DFT results

formula, symmetry, case, functional, remark, result
amorphous In-Ga-Zn oxide (In:Ga:Zn = 2:3:1), -, "In atom (bonded to 6 O at 2.12 to 2.32 Å), defect-free, quenched sample 5", LAK on r2SCAN geometries, "such values missed their lab check, which had only other elements; a learned potential made the glass", ¹¹⁵In quadrupole coupling C_Q (eQV_zz/h) 197 MHz
amorphous InGaZnO₄ with 6.9 OH/nm², -, "band of the rock of SiH2 bonded to two O (mixed with the skeletal bend at SiH2 bonded to two O; one mode per cell) at the reacting site after the step O-H* + O-SiH3* → (O)2SiH2* + H2 (earlier: SiH3(NiPr2) binds at O-H and loses NiPr2 as HNiPr2), computational cell 1.2 nm² in area", r2SCAN+rVV10, "not checked against measurements; one small patch, and a learned potential made the glass; the product may have lower forms", "infrared intensity I⊥ (per cell, field perpendicular to the surface plane) 29 km/mol"
complex of one oxygen vacancy and 2 hydrogen atoms near the interface of Si₄O₅N₂ on Si(001), -, 4.7 Å into the a-Si₄O₅N₂ from interface 1, hybrid DFT (HSE06), one site in one model; a metastable level; the passivant doesn't stay bonded at the defect; this method missed its lab check, +2/+1 trap level above the silicon valence band edge 0.12 eV
rutile TiO2, P42/mnm, "Zn on Ti's site, net spin 1 μB at charge -1 and 0 μB at charge -2", HSE06 + one-dimensional multiphonon theory, "one charge is never the lowest (negative U); depends on the cell's size; the host also self-traps holes; from an extrapolated curve; other routes probably dominate; such values missed their lab check badly, and real capture can be far faster", "direct nonradiative multiphonon hole capture cross section at T = 300 K, initial charge state -2 1.1e-16 cm²; direct nonradiative multiphonon hole capture cross section at T = 150 K, initial charge state -2 2.6e-18 cm²; direct nonradiative multiphonon hole capture cross section at T = 450 K, initial charge state -2 6e-16 cm²; nonradiative hole capture coefficient at 300 K, direct multiphonon emission, for a centre initially in charge state -2 8.2e-10 cm³/s; apparent activation energy Eσ for hole capture at charge -2, from the cross-section near 300 K 0.12 eV"
clean Ta(110), -, "ordered monolayer of the phosphonic acid C6H7O3P (R-PO(OH)2 → RPO3* + H2, R = phenyl), molecules packed at 5.21 per nm², 2 to a cell", BEEF-vdW on rev-vdW-DF2 geometries, this kind of calculation missed its lab check; such changes were mostly too negative, work function change upon coating -2.87 eV
aluminium nitride (AlN), -, "defect pair of a Mg dopant on an Al site and a Si dopant on an Al site, charge +1, spin 1/2, about C1 symmetry, nucleus: Al with 4 N at 1.87 to 1.91 Å, 1.91 Å from the atom with the most spin", hybrid DFT (HSE06), -, ²⁷Al CQ 5.84 MHz; EFG asymmetry parameter η 0.45; Voronoi spin population of the atom -0.004 electrons; site-projected net spin of s character (PAW sphere) -0.003 electrons; Np↑ − Np↓ in the atom's PAW sphere -0.005 electrons; d contribution to the site's PAW-sphere spin magnetisation 0.003 electrons
(100) surface of Si₀.₅Ge₀.₅ in the 2×1 reconstruction with one Cl at each end of every dimer, -, "etch step (*Si)GeCl3 + *Si-Cl → *Si-*Si + GeCl4(g), where the two that stay were already bonded before the step (GeCl4 leaving, with a neighbour's Cl; once the site has reacted with 2 HCl), scission of the 2.45 Å bond at the Ge with starting bonds Ge-Cl 2.15, 2.16, 2.16 Å and Ge-Si 2.45 Å, in-plane cell area 1.22 nm²", HSE06-D3(BJ)//r2SCAN+rVV10, r2SCAN+rVV10 missed its lab check on barriers; a higher saddle may lie on the way; includes the strain of a crowded layer; its electronic state is in doubt; one random arrangement of the alloy; the saddle covers only part of the step, reaction barrier 1.71 eV
"hydroxylated wurtzite ZnO(0001), with 5.6 bridging OH per nm²", -, "reaction O-ZnEt* + O → O-ZnO* + Et (ligand's substitution by a radical; following O-H* + ZnEt2 → O-ZnEt* + C2H6; the grafted Zn is bonded to one O and one OH of the surface), 1.08 nm² cell", HSE06-D3(BJ)//r2SCAN+rVV10, not checked against measurements; other bonds change too; the polar slab has an unscreened field, ΔE_rxn from the separated reactants to the separated products -0.83 eV
amorphous phase of In-Ga-Zn-O with 3:1:1 cation stoichiometry, -, "O atom (bonded to 2 In and 2 Ga; 3.50 Å from the defect) at an O vacancy (charge +2; the missing O was bonded to 2 In and 2 Zn; nearest metals In at 2.0 Å, In at 2.2 Å, Zn at 2.6 Å, Zn at 2.9 Å and Zn at 3.1 Å)", DFT (r2SCAN), "not checked against measurements; a learned potential made the glass; includes a lasting rearrangement of the glass; without the cell's charged background, about 0.2 eV higher per unit of positive charge; with the core hole its sign may differ", "initial-state O 1s core-level shift (CLS) from the mean O binding energy in the defect-free film -0.11 eV; ΔEB(O 1s, initial state) with respect to the same site in the defect-free cell 0.25 eV"
one Cd atom on free-standing pristine monolayer 1T-TiS2, -, -, rev-vdW-DF2 on r2SCAN+rVV10 geometries, the same calculation in r2SCAN+rVV10 missed its lab check, "depth of the deepest binding site below the free-atom energy (positive if bound) 0.31 eV; ETS (through-sheet penetration, free atom = 0) 2.82 eV"
rutile SnO2, P42/mnm, "Ca on Sn's site, charge -1, spin 1/2, about Cs symmetry, nucleus: Sn with 6 O at 2.06 to 2.08 Å, 3.58 Å from the atom with the most spin", r2SCAN on HSE06 geometries, -, Voronoi spin population of the atom -0.001 electrons
(0001) face of beta-Si₃N₄ carrying 6.0 NH₂ sites and 6.0 NH sites per nm², -, "those unreacted N-H bonds that were held in place (17 per cell) around the step N-H* + N-HfCl3* → (N)2HfCl2* + HCl (earlier: HfCl4 binds at N-H and loses Cl as HCl), computational cell 1.5 nm² in area", finite-field PBEsol, not checked against measurements; another conformer than in r2SCAN+rVV10; each bond is taken as a local mode, "total IR int. of their str. modes (before step, out-of-plane E-field) 127 km/mol"
"GaN(0001), with three Cl for every four top Ga atoms", -, "reaction Ga* + Cl* + HBr(g) → GaBr* + HCl(g) at a top Ga atom (originally bonded to 3 N and 2 Cl), 1.05 nm² cell", rev-vdW-DF2//r2SCAN+rVV10, not checked against measurements; the polar slab has an unscreened field, reaction energy of ligand uptake -0.16 eV
H₃PO₄ attack on a Ge(OH)₃-OSiH₃ cluster representing oxidized SiGe with Ge–O bond rupture in aqueous medium, -, "no additional explicit waters, 1 M etchant, associative alternative to the lowest path found", ωB97M-V/SMD//B3LYP-D4, this method missed its lab check, "overall free-energy barrier ΔG‡ (25 °C, largest climb from the reactants or any earlier minimum) 49.6 kJ/mol"
w-ZnS:Mg with Mg at 33.3% of cation sites, -, "σ = 0, Zn₃₂Mg₁₆S₄₈ SQS (one configuration), lowest path found for P reversal of 48 f.u., no constraint on the path", HSE06 on r2SCAN+rVV10 geometries, -, calculated energy band gap (at the transition state) 3.63 eV
beta-Ga2O3, C2/m, "Mg on Ga's site next to Mg on Ga's site, charge +1, spin 3/2, on the Ga site with 6 O at a mean 2.00 Å and the Ga site with 6 O at a mean 2.00 Å, about C1 symmetry, nucleus: Mg with 6 O at 1.97 to 2.15 Å, part of the defect, 2.15 Å from the atom with the most spin", DD-PBE0 on HSE06 geometries, -, CQ(²⁵Mg) -10.0 MHz; Voronoi spin population of the atom -0.007 electrons